DFT results

Q: What does LAK ΔSCF on r2SCAN geometries give for an O atom (neighbours Zn at 1.98 Å (which has 4 O), Zn at 2.00 Å (5 O), In at 2.07 Å (5 O), In at 2.29 Å (4 O); 2.69 Å from the defect) at interstitial H (charge -1; as H on metal; nearest metals In at 1.8 Å, In at 2.9 Å, Zn at 3.3 Å, In at 3.4 Å and Zn at 3.5 Å) in amorphous InGaZnO4 with a low mass density of 5.24 g cm⁻³ (remark: not checked against measurements; a learned potential made the glass; usually not the lowest form at this charge; without the cell's charged background, about 0.2 eV higher per unit of positive charge)?
A: The oxygen 1s core-level binding energy minus its mean value in the film without defects is -0.52 eV.

Q: What does transition-state theory on rev-vdW-DF2//r2SCAN+rVV10 give for the reaction O-[C3H9Si]* + HfCl4 → O-HfCl3* + [C3H9Si]Cl at a full inhibitor layer of (dimethylamino)trimethylsilane (bound by SiMe3(NMe2) + H* → SiC3H9* + C2H7N; 2.8 per nm²) on a-SiO2 slab with 4.1 surface OH per nm² (surface cell area 1.45 nm², p = 10 Pa) (remark: not checked against measurements; one patch of a glass that a learned potential made; the slab has a lower form; with estimated vibrations)?
A: The log10 of the forward rate constant from the adsorbed state (s⁻¹) at 250 °C is -2.7.

Task: estimate the DFT (r2SCAN) result for Li at the Zn position paired with a Zn monovacancy in zincite (zinc monoxide) (ground-state configuration in each charge state) (remark: not checked against measurements).
Answer: (−1/−2) CTL above the VBM 0.56 eV, pressure coefficient of ε(-1/-2) − EV 5 meV/GPa and pressure coefficient of EC − ε(-1/-2) 5 meV/GPa

Q: What does harmonic transition-state theory on RPBE//rev-vdW-DF2 give for BH2F(ads) → BHF(ads) + H(ads) on the W(110) surface?
A: The decadic logarithm of the forward rate coefficient in s⁻¹ at 200 °C is 13.0, the decadic logarithm of the forward rate coefficient in s⁻¹ at 300 °C is 13.1, the decadic logarithm of the forward rate coefficient in s⁻¹ at 400 °C is 13.1, the log10 of the backward rate constant in site⁻¹ s⁻¹ at 300 °C and unit coverages is 8.4 and the log10 of the reaction probability per incident gas molecule at 300 °C is 0.0.

Q: What does DFT (r2SCAN) give for Li at the Ga position paired with an interstitial H atom in wurtzite gallium mononitride (total magnetization (μB): 1 for q = 0, 0 for q = -1) (remark: such energies were too low in their lab check)?
A: The vertical transition energy for radiative electron capture, initial charge state 0 is 1.93 eV and the vertical photoionisation energy for hole release from charge state 0 is 0.44 eV.

Task: estimate the DFT (r2SCAN) result for a Ga atom (bonded to 4 O; 3.05 Å from the defect) at an O vacancy holding one H (charge -1; as H on metal; the missing O was bonded to 1 Ga and 3 Zn; nearest metals Zn at 1.5 Å, Zn at 1.6 Å, Zn at 1.8 Å, Zn at 2.0 Å and Zn at 3.3 Å) in amorphous Ga-Zn oxide (Ga:Zn = 1:2) (remark: not checked against measurements; a learned potential made the glass; metals trap two of the electrons, and in HSE06 such forms are almost never as stable as charge +1; without the cell's charged background, about 0.2 eV higher per unit of positive charge; with the core hole its sign may differ).
Answer: initial-state gallium 1s core-electron binding energy minus its mean value in the film without defects 0.23 eV and ΔEB(Ga 1s, initial state) with respect to the same site in the defect-free cell -0.17 eV

Q: What does hybrid DFT (HSE06) give for Al on a lattice site paired with an interstitial O atom in diamond cubic elemental silicon (ground-state configuration in each charge state)?
A: The lowest eigenvalue of the elastic dipole tensor in charge state -1, with the Fermi level at the VBM (positive for lattice expansion) is 5.8 eV, the middle of the three eigenvalues of the elastic dipole P, charge state q = -1, Fermi level pinned at the VBM, P > 0 for expansion is 6.1 eV and the P_max(q = -1, EF = E_VBM), largest eigenvalue of the elastic dipole tensor (positive = expansion) is 18.1 eV.

Task: estimate the r2SCAN+rVV10 result for the band of the C-H stretch of CH2 bonded to C and N (the 3rd highest in wavenumber of 3 such; one mode per cell) at the reacting site after the step Hf(NEtMe)4 → Hf(NEtMe)3* + NEtMe* on bare beta-Si3N4 (0001) (1.5 nm² per periodic cell) (remark: such values missed their lab check in r2SCAN+rVV10; the product may have lower forms).
Answer: ω_harm 2858 cm-1, Morse estimate of the anharmonic vibrational wave number 2710 cm-1 and harmonic wavenumber with deuterium substituted for hydrogen 2088 cm-1

Q: What does HSE06 ΔSCF on r2SCAN+rVV10 geometries give for a surface O atom (bonded to Hf, and to Hf of the adsorbate; accepting an H bond from O; level with the adsorbate-free surface's top heavy atom) beside the adsorbed product of the step O-H* + HfCp(NMe2)3 → O-Hf(NMe2)3* + CpH on hydroxylated m-HfO2(-111) slab with 2.3 singly coordinated and 2.3 bridge-bonded OH groups per nm² of surface (adsorbed at an areal density of 0.76/nm²) (remark: its lab check passed, but had no case like this; the product may have lower forms)?
A: The O 1s binding energy (referenced to the vacuum level of the adsorbate-free surface, calibrated to one measured line) is 534.97 eV and the O 1s binding energy shift relative to the substrate peak is -0.23 eV.

Q: What does DFT (r2SCAN) give for an unsupported (100) film with a thickness of 0.63 nm, made of cubic molybdenum in Im-3m, No. 229 (4 layers of atoms, upper face decorated with ordered fluorine adatoms (10.1 nm⁻²), J ∥ [011], T = 300 K) (remark: not checked against measurements)?
A: The Sharvin conductance per unit width is 6.25 G₀/nm, the area-specific ballistic conductance G_bal/A is 0.767 ×10¹⁵ S/m², the specific ballistic conductance (G/A) divided by its bulk value is 0.667 and the conductivity normalised by its bulk value at the same constant τ is 0.398.

Task: estimate the HSE06+rVV10 on r2SCAN+rVV10 geometries result for single Fe atom on freestanding h-BN monolayer with a 21.8° tilt grain boundary of pentagon-heptagon (5-7) pairs containing N-N bonds (remark: the same calculation in r2SCAN+rVV10 missed its lab check).
Answer: depth of the deepest binding site below the free-atom energy (positive if bound) 0.76 eV, energy of the transition state for crossing the sheet, with the free atom as zero 0.96 eV, energy at the global minimum site vs. adatom on the pristine sheet -0.77 eV and relative energy of the pass-through transition state (zero: adatom on pristine sheet) 0.95 eV

Task: estimate the DFT (r2SCAN) result for chlorine at the coincidence-lattice interface between Cu(111) and the N-terminated (000-1) face of wurtzite-structure AlN (interfacial solute density of one atom per 0.72 nm², 13:9 surface cells in coincidence at 13.9°, AlN side strained by -2.2% and -2.2%) (remark: this method missed its lab check; an idealized interface, with no sites tried inside the AlN; the fracture surfaces are metastable; the conductor would break within itself first).
Answer: change in ideal work of separation per segregant atom, Rice-Wang thermodynamic model, segregant on the Cu fracture surface (negative if embrittling) -2.69 eV and change in work of separation per unit area (solute on the Cu fracture surface) -0.60 J/m^2

Task: estimate the CCSD(T) with measured sublimation enthalpies result for the reaction Ru(tmm)(CO)3(g) + 11 O3(g) → Ru(s) + 7 CO2(g) + 3 H2(g) + 11 O2(g) (tmm: trimethylenemethane).
Answer: ΔrH(298 K) -40.77 eV

Q: What does LDA on r2SCAN+rVV10 geometries give for a freestanding (100)-oriented monoclinic Hf0.5Zr0.5O2 (P21/c) thin film with a thickness of 6 cation layers (Hf and Zr alternate layer by layer, nitrogen incorporated on each face as 1 × (2 N for 3 O) per 27 Å²) (remark: not checked against measurements)?
A: The surface formation energy (mean of both faces, relative to the crystal and free NH3 and H2O at 0 K) is 4.7 J/m^2, the relative energy ΔE with the bulk m-phase (P21/c) and isolated NH3 and H2O at 0 K as reference states is 1350.5 meV per cation, the net energy cost per swap of 3 O in the bare film for 2 N, supplied by NH3 with loss of H2O (negative if downhill) is 4.819 eV and the magnitude of the vacuum-level offset between the two faces is 0.01 eV.

Q: What does r2SCAN+rVV10 give for CoCp(CO)2 adsorbed on hydroxylated monoclinic ZrO2(-111), with 4.5 bridging OH per nm² (undissociated, 0.75 molecules/nm²)?
A: The total Bader charge summed over the adsorbate atoms, net of nuclear charge is -0.01 e and the ΔE_vac on adsorption is -0.67 eV.

Task: estimate the HSE06 + Boltzmann transport with a constant mean free path result for Sr2Bi3 in Pnna (r2SCAN structure, axes c < b < a) (remark: not checked against measurements; without dispersion, so weakly bound layers or chains may lie too far apart).
Answer: relative resistivity change in a transverse magnetic field (orbital effect, averaged over three axes, B times mean free path of 100 T nm) 3.3 %, relative resistivity change in a transverse magnetic field (orbital effect, averaged over three axes, B times mean free path of 1000 T nm) 130 %, orbital magnetoresistance with field parallel to current (average of three axes, B times mean free path = 100 T nm) 0.94 % and orbital magnetoresistance with field parallel to current (average of three axes, B times mean free path = 1000 T nm) 9.0 %

Task: estimate the transition-state theory on HSE06-D3(BJ)//r2SCAN+rVV10 result for acetone adsorbed on a-Al2O3 slab with 7.2 surface OH per nm² (in-plane cell area 1.11 nm²) (remark: not checked against measurements; includes a surface proton's move; one patch of a glass that a learned potential made; the slab has a lower form).
Answer: Ea(molecular desorption, 250 °C) in the Arrhenius rate law 0.99 eV, lg(k_des/s⁻¹), molecular desorption, T = 150 °C 6.2, lg(k_des/s⁻¹), molecular desorption, T = 250 °C 8.5, lg(k_des/s⁻¹), molecular desorption, T = 350 °C 10.0 and lg(k_des/s⁻¹), molecular desorption, T = 450 °C 11.0

Task: estimate the RPBE on rescaled r2SCAN geometries result for a free-standing 1.95 nm thick (001) film of MoSi2 in I4/mmm (15 atomic layers, both faces Si-terminated and cut 1.29 Å above the next Mo layer, 300 K, current along [010]) (remark: not checked against measurements).
Answer: ballistic electrical conductance per unit width with a rigid -0.2 eV shift of the Fermi level 6.49 G₀/nm, ballistic electrical conductance per unit width with a rigid -0.1 eV shift of the Fermi level 4.75 G₀/nm, ballistic electrical conductance per unit width with a rigid +0.1 eV shift of the Fermi level 5.61 G₀/nm and ballistic electrical conductance per unit width with a rigid +0.2 eV shift of the Fermi level 7.32 G₀/nm

Task: estimate the r2SCAN+rVV10 result for N2 adsorbate on the clean (111) surface of copper (undissociated, 1.14 molecules/nm²) (remark: this method missed its lab check).
Answer: binding energy to the surface (negative if bound) -0.12 eV

Task: estimate the harmonic transition-state theory on RPBE//rev-vdW-DF2 result for the reaction cyclo[CH2CH2CH2CH2CH2CH]* → cyclo[CH2CH2CH2CH2CHCH]* + H* on Ir(111).
Answer: decadic logarithm of the forward rate coefficient in s⁻¹ at 200 °C 8.4, decadic logarithm of the forward rate coefficient in s⁻¹ at 300 °C 9.3, decadic logarithm of the forward rate coefficient in s⁻¹ at 400 °C 9.9 and log10 of the backward rate constant in site⁻¹ s⁻¹ at 300 °C and unit coverages 7.9

Task: estimate the DFT (r2SCAN) result for an interstitial N atom paired with an interstitial O atom in 4H-carborundum (4H polytype, charge +1, Cs symmetry, local vibrational mode: the 5th highest of 5 found about its light atoms, in a phonon gap) (remark: its lab check passed, but had no case like this).
Answer: ν_harm(¹⁸O) − ν_harm(¹⁶O) for isotopic substitution of the defect O -10.3 cm-1 and isotopic shift Δν in the harmonic approximation (³⁰Si relative to ²⁸Si at a site 1.63 Å from the N of the defect) -5.0 cm-1

Task: estimate the PBEsol on rescaled r2SCAN geometries result for a free-standing 1.89 nm thick (111) film of Al3Sc in Pm-3m (8 atomic layers, with 3.5 O atoms/nm² adsorbed in an ordered layer on the top face).
Answer: density of states at the Fermi energy per conductor atom 0.344 states/(eV atom)

Q: What does B3LYP-D4/C-PCM give for the aqueous cleavage of the B-O bond of B(OH)2-OSi(OH)3 (a cluster model of borosilicate glass) by water (helped by NH3) (3 further explicit waters, etchant at 1 mol/L, associative path) (remark: this method missed its lab check)?
A: The Gibbs energy change at 25 °C on going from the structure at the foot of the ωB97M-V barrier to the one at its top is 32.6 kJ mol⁻¹.